First-principles data

clean β-Si3N4(0001) surface, band of the rock of CH3 bonded to C (mixed with the C-C stretch of CH3 bonded to C; the 3rd highest in wavenumber of 4 such; 5 modes per cell) at the reacting site after the step Hf(NEtMe)4 → Hf(NEtMe)3* + NEtMe*, slab model with a cell area of 1.5 nm² by PBEsol (remark: not checked against measurements; the product may have lower forms; rough, from few k-points) → IR band intensity per simulation cell (sum over both field directions parallel to the surface) 100 km/mol
dissociation of adsorbed SiHF into adsorbed SiH and F on Mo(110) by harmonic transition-state theory on optB88-vdW//rev-vdW-DF2 (remark: the same calculation in rev-vdW-DF2 missed its lab check on barriers) → log₁₀ of the forward rate constant k_f (s⁻¹) at 200 °C 3.1, log₁₀ of the forward rate constant k_f (s⁻¹) at 300 °C 4.7, log₁₀ of the forward rate constant k_f (s⁻¹) at 400 °C 5.9, log10(k_rev/s⁻¹) at 300 °C, per site at unit coverages 5.8
nitrided SiO2 on the polar faces of 4H-SiC, Si atom (bonded to 3 C at 2.00 to 2.02 Å; 0.0 Å from the defect's centre; 0.5 Å into the 4H-SiC from the interface at the Si face (0001) of 4H-SiC) at a Si dangling bond (backed by three C) (charge -1; 0.5 Å into the 4H-SiC from the interface at the Si face (0001) of 4H-SiC) in a stack by HSE06 ΔSCF (remark: atoms' shifts narrowly missed their lab check; one small model of the interface; the frozen core made Si's shifts 12% too large in test molecules) → Si 2p CLS vs. the same atom with the defect absent -2.09 eV
oxygen interstitial (O_i) in amorphous Ga2O3, at a site where it relaxes in charge state 0 to a peroxide ion, with O–Ga bonds of 1.97 and 2.01 Å on one O and 1.88 and 2.12 Å on the other by DD-PBE0 (remark: a learned potential made the glass; not checked against measurements, and a related check on crystals missed; one site in one model) → charge-state transition level (0/2-) under the CBM 2.39 eV, charge-state transition level (0/2-) referenced to the VBM 2.59 eV
dried amorphous SiO2 surface exposing strained Si sites (free OH density 1.4 nm⁻²), MoO2Cl2 adsorbed on a full inhibitor layer of butanethiol (bound by BuSH → C4H9S* + H*; 0.7 per nm²), 1.45 nm² periodic slab model by ωB97M-V//r2SCAN+rVV10 (remark: not checked against measurements; one patch of a glass that a learned potential made; the slab has a lower form) → adsorption energy of the intact molecule, negative when bound -0.74 eV
free-standing ZrO2 slab (parent phase: polar orthorhombic Pca21, orientation: (001), cation layers: 6), titanium substituted for zirconium in the surface cation layer on the negative polar side, 1 per 53 Å² (1×2) cell, each cell with 2 OH⁻ added on the positive side and 2 H⁺ on the negative, polar axis along c by PBEsol on r2SCAN+rVV10 geometries (remark: not checked against measurements; sensitive to the arrangement of H) → doping-induced change in the vacuum level difference (positive polar surface minus negative polar surface) -0.02 eV
the reaction SiF4* → SiF3* + F* on Si-terminated NiSi2(111) by optB88-vdW//rev-vdW-DF2 (remark: the same calculation in rev-vdW-DF2 missed its lab check) → intrinsic activation energy of the surface step, from the adsorbed reactant 0.94 eV, energy of the activated complex relative to the reactant in the gas phase 0.66 eV
aqueous cleavage of the Si-Ge bond of Si(OSiH3)3-GeH3 (a cluster model of SiGe under its native oxide) by HF, plus 3 explicit H2O, etchant conc. 1 M, proceeding associatively by LC-ωPBE-D3(BJ)/SMD//B3LYP-D4 (remark: this method missed its lab check; the change with temperature is unreliable; ωB97M-V's barriers for Ge and SiGe are far above those from measured etch rates) → log10 of the Eyring rate constant per bond (s⁻¹) at 80 °C and 1 M etchant -2.7
reaction chain-C6* → 2 CCC* on Ru/Si-terminated CsCl-type RuSi(110), chain-C6: a chain of bare carbon atoms by optB88-vdW//rev-vdW-DF2 (remark: the same calculation in rev-vdW-DF2 missed its lab check) → intrinsic activation energy of the surface step, from the adsorbed reactant 1.83 eV
amorphous InGaZnO_x (In/Ga/Zn molar ratio 2/1/3), O atom (bonded to 1 In, 1 Ga and 1 Zn; 3.91 Å from the defect) at interstitial H (charge -1; as a hydroxyl; nearest metals Zn at 2.5 Å, Zn at 2.5 Å, Zn at 2.6 Å, In at 2.7 Å and In at 2.7 Å) by HSE06 on r2SCAN geometries (remark: such values missed their lab check; a learned potential made the glass; metals trap two of the electrons, and in HSE06 such forms are almost never as stable as charge +1; includes a lasting rearrangement of the glass) → oxygen-17 quadrupolar coupling C_Q 5.12 MHz
bare W(110), reaction Hf(NMe2)4 → Hf(NMe2)3* + NMe2* (Hf(NMe2)4 = tetrakis(dimethylamido)hafnium) at a full inhibitor layer of isopropanol (bound by iPrOH → C3H7O* + ½ H2; 4.0 per nm²), less one molecule per cell,, 1.48 nm² cell, gas at 10 Pa by transition-state theory on r2SCAN+rVV10 (remark: not checked against measurements; the inhibitors move aside, over an unknown barrier; with estimated vibrations) → log10 of the prefactor of the reaction from the adsorbed state in s⁻¹ at 250 °C 8.2, log10 of the surface reaction rate constant relative to the adsorbed state, k in s⁻¹, T = 250 °C -5.2
EtSH adsorbed on Si(100)-(2×1), with one F on each dimer atom, coverage 0.85 per nm², intact by r2SCAN+rVV10 (remark: not checked against measurements) → E_ad (negative values indicate attraction to the surface) -0.46 eV
splitting of an adsorbed N2 molecule into 2 N adatoms on Co(0001) by harmonic transition-state theory on optB88-vdW//rev-vdW-DF2 (remark: the same calculation in rev-vdW-DF2 missed its lab check on barriers) → log₁₀ of the forward rate constant k_f (s⁻¹) at 200 °C -5.8, log₁₀ of the forward rate constant k_f (s⁻¹) at 300 °C -2.7, log₁₀ of the forward rate constant k_f (s⁻¹) at 400 °C -0.5, log10(k_rev/s⁻¹) at 300 °C, per site at unit coverages -5.6, log10 of the reactive sticking probability at 300 °C -13.3
amorphous HfO2 with 6.7 OH per nm², reaction O-H* + Ru(tmm)(CO)3 → O-Ru(CO)3(tmm·H)* (Ru(tmm)(CO)3 = tricarbonyl(trimethylenemethane)ruthenium) at a full inhibitor layer of acetic acid (bound by AcOH + OH* → C2H3O2* + H2O; 6.7 per nm²), less one molecule per cell,, 1.19 nm² cell, gas at 10 Pa by transition-state theory on rev-vdW-DF2//r2SCAN+rVV10 (remark: not checked against measurements; a surface atom is drawn up, over an unknown barrier; an unconfirmed saddle; one patch of a glass that a learned potential made; the product can fall back, so it assumes a further step that takes 1 s; with estimated vibrations) → log10(net TOF / s⁻¹) at 150 °C, without competing reactions -23.7, log10(net TOF / s⁻¹) at 250 °C, without competing reactions -22.0, log10(net TOF / s⁻¹) at 350 °C, without competing reactions -20.8
amorphous In-Zn mixed oxide with a molar In-to-Zn ratio of 1:3, Zn atom (with a share of the trapped electrons; neighbours O at 1.95, 1.97 and 2.10 Å; nearest metal Zn at 2.37 Å; 2.16 Å from the defect) at interstitial H (charge -1; as a hydroxyl; nearest metals Zn at 2.0 Å, Zn at 2.2 Å, Zn at 2.6 Å, In at 2.6 Å and Zn at 2.7 Å) by LAK ΔSCF on r2SCAN geometries (remark: not checked against measurements; a learned potential made the glass; it may ionize in a larger cell; metals trap two of the electrons, and in HSE06 such forms are almost never as stable as charge +1; without the cell's charged background, about 0.2 eV higher per unit of positive charge) → Zn 2p XPS binding energy shift vs. the mean over Zn atoms in the defect-free film -0.75 eV
an interstitial O2 molecule in amorphous InGaZnO4, charge 0, as a triplet O2 molecule, with O bonded to Zn at 2.47 Å, and O bonded to In at 2.52 Å, In at 2.59 Å by r2SCAN (remark: a learned potential made the glass) → O–O bond length 1.224 Å, highest harmonic vibrational frequency of the defect atoms (host fixed) 1438 cm⁻¹, mean QTAIM charge of those O atoms -0.12 e
gas-phase reaction Si(SiCl3)Cl2⁻ → Si(SiCl3)Cl + Cl⁻ by ωB97M-V//ωB97X-D3(BJ) (remark: not checked against measurements) → dissociation energy D_0 2.99 eV
gaseous OsOF3, name: trifluorooxoosmium by binary-encounter-Bethe (BEB) theory on Hartree-Fock orbitals with an ωB97M-V threshold (remark: not checked against measurements; Hartree-Fock's electronic state may differ from DFT's) → maximum total ionisation cross section by electron impact 7.71 Å², electron energy at the peak of the ionisation cross section 116 eV
α-AlF3(01-12) plus one AlF3 unit, reaction Al(py)* + 3 F* → AlF3(py)(g) (py = pyridine) at the added Al atom (originally bonded to 5 F), in-plane supercell area: 1.92 nm2 by RPBE//r2SCAN+rVV10 (remark: not checked against measurements; a state may be metastable) → desorption energy (E_des) of the etch product 0.55 eV
F⁻ production by DEA to gas-phase SbFBr2 with SbBr2 as the neutral fragment by B2GP-PLYP-D3(BJ)//ωB97X-D3(BJ) (remark: not checked against measurements) → thermochemical onset at 0 K 1.14 eV
CH3CCHCCH3* dissociation to CH3CCHCCH2* + H* over O-precovered (10.9 nm⁻²), Al-terminated θ-CuAl2(001), periodic surface cell of 1.46 square nanometres by optB88-vdW//rev-vdW-DF2 (remark: the same calculation in rev-vdW-DF2 missed its lab check on clean surfaces' barriers; the surface itself rearranges; the layer rearranges into a higher form than its reference, and a lower one may exist; the layer has a lower arrangement that the search missed; the barrier may be too high, as the path starts above the reactants' lowest state; may include a further rebuilding of the surface) → activation barrier for the back reaction starting from separately adsorbed products 2.43 eV
the reaction cyclo[C(CC)CHCH(O)CHCH]* → CHCHCH(O)CHCCC* on Ru(10-11) by harmonic transition-state theory on r2SCAN+rVV10//rev-vdW-DF2 (remark: the same calculation in rev-vdW-DF2 missed its lab check on barriers) → log₁₀ of the forward rate constant k_f (s⁻¹) at 200 °C 2.6, log₁₀ of the forward rate constant k_f (s⁻¹) at 300 °C 4.5, log₁₀ of the forward rate constant k_f (s⁻¹) at 400 °C 5.9, 300 °C reverse rate constant, log10(k/s⁻¹) 6.4
gaseous [Cu(iPr-amd)]2, name: (N,N'-diisopropylacetamidinato)copper dimer by ωB97X-D3(BJ) → energy of zero-point vibrations 13.463 eV
gaseous BaH, name: barium monohydride by CCSD(T)//ωB97X-D3(BJ) (remark: not checked against measurements) → IP_vert 4.78 eV, adiabatic IP 4.76 eV, EA_vert 0.80 eV, adiabatic EA 0.84 eV, anion vertical detachment energy 0.85 eV
bare NiSi (010) substrate (Pnma axes, b < a, c), Ru atom (in O3Ru; bonded to 3 O, and to 3 Si and 2 Ni of the surface) of reacted RuO4 (split into O3Ru (on Ni and Si) and O (on Si)), areal coverage of 0.89 per square nanometer by r2SCAN+rVV10 (remark: the thin slab distorts; the surface is metastable, as it has a lower form; other products may be lower) → length of the shortest ruthenium–oxygen bond 1.94 Å, largest bond length d(Ru–O) 2.09 Å, minimum adsorbate–substrate bond length d(Ru–Si) 2.37 Å, max. Ru-Si bond length (adsorbate-substrate) 2.73 Å, minimum adsorbate–substrate bond length d(Ru–Ni) 2.71 Å, max. Ru-Ni bond length (adsorbate-substrate) 2.79 Å
the Σ9 (111)/(-1-15)[1-10] asymmetric tilt grain boundary in rock-salt TaC by PBEsol (remark: not checked against measurements) → W_sep (work of separation) 4.46 J/m²
a shorted capacitor of polar (Pca21) Hf0.5Zr0.5O2 (111) between Ru(0001) electrodes, 6 cation planes thick, ordered alloy, hcp Ru strained to fit the film, abrupt single-domain model, polarization counted from cubic fluorite, with 1/2 O removed for each outermost cation at its top interface, polarized away from the top interface by r2SCAN+rVV10 (remark: not checked against measurements) → mid-film out-of-plane polarization as a fraction of the bulk value 114 %
gas-phase dissociative electron attachment e⁻ + MoEt → Mo⁻ + C2H5 by r2SCAN-D4//ωB97X-D3(BJ) (remark: not checked against measurements) → thermochemical onset at 0 K 1.41 eV
α-B2O3 (P3121) by RPBE//rev-vdW-DF2 (remark: not checked against measurements; has imaginary modes) → formation free energy at 200 °C with harmonic phonons, referenced to α-boron and gaseous O2 at 1 bar -1.924 eV per atom, formation free energy at 300 °C with harmonic phonons, referenced to α-boron and gaseous O2 at 1 bar -1.870 eV per atom, formation free energy at 400 °C with harmonic phonons, referenced to α-boron and gaseous O2 at 1 bar -1.816 eV per atom
the reaction SiH2I2* → SiH2I* + I* on Si-terminated tetragonal WSi2(112) by r2SCAN+rVV10//rev-vdW-DF2 (remark: the same calculation in rev-vdW-DF2 missed its lab check) → intrinsic activation energy of the surface step, from the adsorbed reactant 0.23 eV, energy of the activated complex relative to the reactant in the gas phase -0.43 eV
glassy In2O3, O atom (neighbours In at 2.13 Å (which has 6 O), In at 2.13 Å (5 O), In at 2.21 Å (6 O), In at 2.31 Å (5 O); 2.99 Å from the defect) at an O vacancy holding one H (charge +1; as H on metal; the missing O was bonded to 4 In; nearest metals In at 2.2 Å, In at 2.2 Å, In at 2.4 Å, In at 2.6 Å and In at 3.6 Å) by HSE06 on r2SCAN geometries (remark: such values missed their lab check; a learned potential made the glass; includes a lasting rearrangement of the glass; the sign means little, as η is near 1) → oxygen-17 quadrupolar coupling C_Q 3.01 MHz, quadrupolar asymmetry 0.92
Pt (Fm-3m), interstitial F, most stable site, F next to 4 Pt, F taken from HF with release of H2 by RPBE on rescaled r2SCAN geometries (remark: not checked against measurements; run without spin, though r2SCAN would give the crystal moments) → solution energy E_sol excluding zero-point energy 5.32 eV, ΔE_sol (with r2SCAN ZPE correction) 5.27 eV